Calculated properties

compound & system & theory & remark & calculated ⟨E⟩ − E$_{VBM}$ of the Pb p gap level [eV] & calculated lower edge of the Pb p gap level relative to the VBM [eV] & calculated lead p gap-level top above the VBM [eV] & occupancy of the Pb p level in the band gap [%] & Pb-projected weight of the Pb p-derived gap state [%] \\
\hline
4H-SiC:Pb (P63mc, 1.56% of C sites, [Pb] = 7.6×10²⁰ cm⁻³) & r2SCAN cell dimensions of the dopant-free crystal, periodic neutral dopants, h site 4-fold coordinated by Si, local point group 3m, spin-orbit effects excluded & LAK on r²SCAN geometries & not checked against measurements; another form is close in energy, and other methods may prefer it & 1.04 & 0.84 & 1.35 & 100 & 32 \\